According to r2SCAN meta-GGA, RbAuTe in Pmma (remark: without LO-TO splitting) has a maximum zone-center phonon frequency (no LO-TO splitting) of 198 cm⁻¹.
At the r2SCAN meta-GGA level, CaLaAl₂Si₂ (calcium lanthanum aluminum silicide) in P-6m2, no. 187 shows a heat of formation of -0.57 eV atom⁻¹.
At the r2SCAN meta-GGA level, LaPtIn in P-62m shows a crystallographic density D_x of 10.35 g/cm³, a cohesive energy of 5.11 eV atom⁻¹ and a total DOS at the Fermi energy of 0.79 per eV per atom.
At the DFT (PBEsol) level, Na₃SrNiGe (sodium strontium nickel germanide) in P4/nmm, no. 129 (wavelength: 633, thickness: 10) shows a b* value of 13, a chroma C* of 13, a solar absorptance α_s (flat surface) of 27 %, a luminous transmittance in daylight (10 nm film) of 65 %, a width of the hyperbolic energy window of 0.00 eV and a ΔR between polarizations at 633 nm of 18 points.
According to r2SCAN meta-GGA, Ca₅As₆P₂ in C2/m, no. 12 has a crystallographic density D_x of 3.72 g/cm³, an energy relative to competing phases of -11 meV per atom and a cohesive energy of 3.68 eV atom⁻¹.
At the HSE06 hybrid DFT level, NaScS₂ (sodium scandium sulfide) in R-3m, no. 166 shows a calculated band gap of 2.74 eV.
At the r2SCAN meta-GGA level, Hf₂Ni₂AlSb (hafnium nickel aluminum antimonide) in R3m, no. 160 shows a heat of formation of -0.70 eV atom⁻¹.
At the r2SCAN meta-GGA level, alpha-molybdenum disilicide in I4/mmm, no. 139 shows a crystallographic density D_x of 6.30 g/cm³, a cohesive energy of 5.46 eV atom⁻¹ and a total DOS at the Fermi energy of 0.068 per eV per atom. Experiment gives MoSi2 (I4/mmm) a density of 6.24 g/cm³ (tetragonal, X-ray density).